O2 occupying one Se site in an unsupported 1T-phase SnSe2 monolayer; HSE06 (remark: the same atoms are lower as another defect; one charge is never the lowest in HSE06 (negative U); such values missed their lab check); (2+/+) level relative to the valence band maximum 0.41 eV; (2+/+) level's depth below the conduction band minimum 1.12 eV; vacuum-aligned ε(+2/+1) -6.17 eV
Mo(CO)4 adspecies on the Si termination of Mo5Si3(110); RPBE//rev-vdW-DF2 (remark: the same calculation in rev-vdW-DF2 missed its lab check); formation energy referenced to solid Mo and gas-phase CH4, H2O and H2 7.44 eV
Ti(0001)-supported Au5 cluster, most stable configuration found, no reaction with the surface; r²SCAN+rVV10 (remark: this method missed its lab check; the slab's magnetism may be an artefact); Eb/n relative to isolated adatoms (positive = attractive) 0.12 eV; energy to remove one atom from the cluster as an isolated adatom 0.16 eV; energy per atom relative to the bulk metal -0.73 eV; binding energy per atom relative to free atoms (positive = bound) 4.55 eV; reaction energy for dissociation into adsorbed fragments of 3 and 2 atoms 0.20 eV
CHCCHC* → 2 CHC* on Ru(10-11); rev-vdW-DF2; carbon–carbon distance in the transition structure (bond being broken) 2.36 Å; imaginary frequency of the transition state (magnitude, rigid slab) 92 cm⁻¹; Q_ads^TS (Bader, net) -1.25 e; ZPVE correction to the forward barrier height -0.10 eV
polar orthorhombic (Pca21) ZrO2 with Si on 6.25% of the cation sites, clamped to the polar phase's (111) plane at +1% biaxial strain, in its own lowest orientation, one quasi-random Zr30Si2O64 cell; HSE06 on r²SCAN+rVV10 geometries (remark: not checked against measurements; the polar phase is strongly distorted; the best-oriented polar phase is strongly distorted); total energy relative to the ferroelectric orthorhombic (Pca2_1) film 0.0 meV per formula unit
amorphous Si2N2O with 1.7 NH2, 3.4 OH and 3.4 NH per nm², recoil ejection of NH2 from the surface, single trajectory, recoil energy 5.7 eV, whole NH2 group kicked along the outward surface normal, 1 N–Si bond to the surface, group's N atom 0.66 Å below the topmost atom, 1.18 nm² cell, 0 K; r²SCAN molecular dynamics (remark: a learned potential made the glass); F_restoring on NH2 at t = 6.81 fs 4.57 eV/Å; F_restoring on NH2 at t = 15.41 fs 3.45 eV/Å; F_restoring on NH2 at t = 28.91 fs 1.19 eV/Å; F_restoring on NH2 at t = 49.91 fs 0.51 eV/Å
PF3 adlayer on the Mo/N-terminated β-Mo2N(001) surface, slab area 1.08 × 10⁻¹⁴ cm² per cell; optB88-vdW//rev-vdW-DF2 (remark: not checked against measurements; a forced packing, past saturation); average adsorption energy per adsorbate at a coverage of 6.5 nm⁻² (negative if bound) -0.97 eV
a 2-atom W cluster on Cu(111), lowest form found, unreacted with the surface; r²SCAN+rVV10 (remark: this method missed its lab check); Eb/n relative to isolated adatoms (positive = attractive) 1.47 eV; energy to remove one atom from the cluster as an isolated adatom 2.94 eV; energy per atom relative to the bulk metal 3.74 eV; binding energy per atom relative to free atoms (positive = bound) 4.61 eV
Cp adsorbed on Si-terminated C54-TiSi2(111) precovered with 8.8 Si per nm², 1.36 nm² cell; rev-vdW-DF2; closest C(ads)–Si(surf) contact 1.92 Å; d_max(C-C) within the adsorbate 1.56 Å
a single W adatom on bare RuAl(110); transition-state theory on rev-vdW-DF2 (remark: the same calculation in r2SCAN+rVV10 missed its lab check on barriers); k_hop per path along the easiest direction (T = 25 °C) 2e-17 s⁻¹; k_hop per path along the easiest direction (T = 100 °C) 1.4e-11 s⁻¹; k_hop per path along the easiest direction (T = 250 °C) 6.7e-05 s⁻¹; k_hop per path along the easiest direction (T = 400 °C) 0.33 s⁻¹
isolated system of one neutral helium atom and one neutral fluorine atom, state: lowest found, ratio: interaction energy / unscreened nuclear repulsion energy; scalar-relativistic r²SCAN (remark: not checked against measurements); Coulomb screening function at an internuclear distance of 2 Å 0.000369; Coulomb screening function at an internuclear distance of 2.2 Å 0.000125
gaseous c-C3H6, name: cyclopropane; binary-encounter-Bethe (BEB) theory on Hartree-Fock orbitals with an ωB97M-V threshold (remark: not checked against measurements); rate coefficient for ionization by electron impact (Maxwell–Boltzmann distribution, k_BT_e = 2 eV) 1.5e-16 m³/s; rate coefficient for ionization by electron impact (Maxwell–Boltzmann distribution, k_BT_e = 3 eV) 1.4e-15 m³/s; rate coefficient for ionization by electron impact (Maxwell–Boltzmann distribution, k_BT_e = 5 eV) 9.5e-15 m³/s; rate coefficient for ionization by electron impact (Maxwell–Boltzmann distribution, k_BT_e = 10 eV) 5.2e-14 m³/s
cubic CaF2, sodium atom occupying a calcium lattice site, charge -1, atom: Ca with 8 F at 2.30 to 2.38 Å, 3.8 Å from the defect; r2SCAN; Ca Bader charge q (ground state) 1.69 e; Ca Bader charge variation ΔQ with respect to the perfect lattice 0.00 e
β-Si3N4(0001) with 6.0 F and 6.0 NH per nm², surface F atom (bonded to Si; level with the surface's top heavy atom; one of 9 alike); HSE06 ΔSCF on r²SCAN+rVV10 geometries (remark: its lab check passed, but had no case like this); F 1s photoelectron peak position on a vacuum-referenced binding-energy scale calibrated with one experimental line 691.78 eV
surface reaction BH2Cl_ads → BH2_ads + Cl_ads on single-crystal Rh(211); harmonic transition-state theory on RPBE//rev-vdW-DF2; log10 of the rate constant of the forward reaction in s⁻¹ at 200 °C 10.1; log10 of the rate constant of the forward reaction in s⁻¹ at 300 °C 10.6; log10 of the rate constant of the forward reaction in s⁻¹ at 400 °C 11.0; log10 of the reverse rate coefficient in s⁻¹ per surface site at 300 °C, for unit coverages of the reacting species 2.9; log10 of the reactive sticking coefficient at 300 °C 0.0
m-HfO2, nitrogen-vacancy pair (N_O–V_O), minimum-energy geometry along the jump path; r2SCAN (remark: a rival form or path lies close; not checked against measurements); ΔV_rel (q = +1, EF = EV) 0.8 Å³; relaxation volume for q = +1, EF at the CBM 1.7 Å³
reaction MgHCl(g) + e⁻ → MgH(g) + Cl⁻(g); B2GP-PLYP-D3(BJ)//ωB97X-D3(BJ) (remark: not checked against measurements); Eth (thermochemical, 0 K) 1.32 eV
a single W adatom on W(211); RPBE (remark: the same calculation in r2SCAN+rVV10 missed its lab check on metal adatoms); ΔE_ads from the free atom (negative = exothermic) -6.770 eV
freestanding (110)-oriented tetragonal ZrO2 (P42/nmc) thin film with a thickness of 6 cation layers, indexed with a = 3.6 Å, b = 3.6 Å, c = 5.2 Å, coverage of 2 HF per 26 Å² on each surface; PBEsol on r²SCAN+rVV10 geometries (remark: not checked against measurements); surface energy σ (mean of both faces, relative to the crystal and free HF at 0 K) -0.95 J m-2; E_form from bulk monoclinic P21/c and free molecular HF at 0 K -182.5 meV per cation; energy of the parent bulk crystal relative to the bulk monoclinic (P21/c) phase 78.7 meV per cation; reaction energy per HF taken up by the bare film (negative if exothermic) -2.290 eV
gas-phase dissociative electron attachment e⁻ + GeH(NMe2) → GeH + NMe2⁻; B2GP-PLYP-D3(BJ)//ωB97X-D3(BJ) (remark: not checked against measurements); Eth (thermochemical, 0 K) 2.94 eV
adsorbed XeF2 on rutile TiO2(110) after chlorination to 2.6 terminal plus 2.6 bridging Cl per nm², molecular adsorption, coverage 0.87 nm⁻²; r²SCAN+rVV10 (remark: at best metastable, as a reacted form is lower in r2SCAN+rVV10); net Bader charge of the adsorbate 0.05 e; adsorption-induced vacuum level shift -0.47 eV
gas-phase reaction Hf(N(CH3)2)4 + cyclo[NHSiH2NHSiH2] → Hf(cyclo[NSiH2NHSiH2])(N(CH3)2)3 + HN(CH3)2, second reactant: a molecular model of a silazane ring of two Si; surface modeled: silicon nitride; ωB97X-D3(BJ); length of the reacting Hf–N bond in the first reactant 2.05 Å; Mayer's bond order for the reacting hafnium-nitrogen bond in the first-listed reactant 1.04; atomic charge of Hf in the first reactant from Hirshfeld population analysis 0.70 e
hydroxyl-covered α-Al2O3(0001) surface bearing 15.3 bridging OH groups nm⁻², reaction O-H* + ZnEt2 → O-ZnEt* + C2H6 (first ligand exchange), slab model with a 1.37 nm² lateral cell; RPBE//r²SCAN+rVV10 (remark: r2SCAN+rVV10 missed its lab check on barriers); activation barrier relative to the adsorbed state 0.77 eV; transition-state energy relative to the separated reactants 1.26 eV; reverse activation energy from the adsorbed products 1.95 eV; Ea,overall incl. desorption (largest energy increase from any state to a later one) 1.26 eV
bare Mo(110) versus amorphous Si3N4 with 4.3 NH2 and 4.3 NH per nm², initial uptake of Mo(CO)6 after the inhibitor butanoic acid (100 Pa; a layer with a one-molecule gap in each cell wherever it stays), precursor at 10 Pa; transition-state theory on rev-vdW-DF2//r²SCAN+rVV10 (no better than guessing on published processes) (remark: this method missed its lab check on sticking probabilities; first steps on ideal surfaces, not a film's selectivity; one patch of a glass that a learned potential made; the limits are for a further step that takes 1 s or no time; the slab has a lower form; this approach missed its lab check on selectivity; uptake on Mo(110) is rough); lower limit of log10 of the uptake-rate ratio Mo(110)/Si3N4 at 150 °C 9.3; lower limit of log10 of the uptake-rate ratio Mo(110)/Si3N4 at 250 °C 4.7; upper limit of the log10 uptake-rate ratio Mo(110)/Si3N4 at 150 °C 14.6; upper limit of the log10 uptake-rate ratio Mo(110)/Si3N4 at 250 °C 11.2
a-In–Ga–Zn–O with cation ratio In:Ga:Zn = 1:2:1, hydroxyl's O at interstitial H (charge +1); HSE06 ΔSCF on r²SCAN geometries (remark: a learned potential made the glass; without the cell's charged background, about 0.2 eV higher per unit of positive charge; some sites include a lasting rearrangement of the glass); O 1s BE shift vs. the defect-free film's O mean (average of 15 sites) 1.36 eV; O 1s chemical shift with respect to the average O 1s binding energy in the defect-free film, lowest of 15 sites 0.75 eV; O 1s binding energy minus its mean over O atoms in the defect-free film, highest of 15 sites 2.39 eV
gaseous MoBr(CO)4, name: bromotetracarbonylmolybdenum; ωB97M-V//ωB97X-D3(BJ) (remark: a ground state's spin is unsure); E(cation, optimized) − E(cation, neutral geometry) -0.45 eV
(100) facet of LiF, reaction Li* + F* + Zn(C2H5)2(g) → Li vacancy + Li(C2H5)(g) + ZnF(C2H5)(g) at a top Li atom (originally bonded to 5 F), periodic surface cell, 1.18 nm² in area; r²SCAN+rVV10 (remark: this method missed its lab check on which materials etch); energy of the overall reaction per atom removed 5.70 eV
Ga and Lu co-doped wurtzite AlN (4.17% and 4.17% of cation sites, respectively), fully relaxed, single Al44Ga2Lu2N48 SQS; LDA (remark: the same calculation in r2SCAN+rVV10 missed its lab check); squared thickness-mode coupling factor k_t² 8.3 %
bulk CdF2 [Fm-3m], etch reaction CdF2(s) + HCl(g) → CdFCl(g) + HF(g); r²SCAN+rVV10; energy of the overall reaction per atom removed 2.47 eV
Si, antimony-zinc pair (Sb_Si–Zn_Si), charge 0, spin 1/2, about Cs symmetry, nucleus: Si with 1 Zn at 2.32 Å and 3 Si at 2.33 to 2.34 Å, 4.01 Å from the atom with the most spin; DD-PBE0 on HSE06 geometries (remark: probably depends on the cell's size; rough, as it's sensitive to the k-mesh; the isotropic part lacks core polarization); ²⁹Si isotropic hf coupling (Axx + Ayy + Azz)/3 8.17 MHz; b(²⁹Si) (A∥ = a + 2b) -1.20 MHz
gas-phase oxygen atom transfer (OAT) reaction of Ni(CO)3 with N2O forming NiO(CO)3 and N2; r²SCAN-D4//ωB97X-D3(BJ) (remark: the same calculation in ωB97M-V missed its lab check on activation energies; a far lower saddle may exist); ΔH‡(298 K) relative to separated reactants on the triplet surface 227.2 kJ mol⁻¹
amorphous Y2O3, reaction Y-O + H2O → Y-OH + H-O of one molecule with one Y-O bond, at one 2.27 Å bond picked for a low product and as typical, with the attacked Y bonded to 7 O, and the leaving O to 4 Y at angles of 93°, 123° and 133° to the bond; r²SCAN+rVV10 (remark: a learned potential made the glass; other bonds change too); zero-point contribution to the precursor-state energy (referenced to the gas-phase molecule and pristine glass) 0.07 eV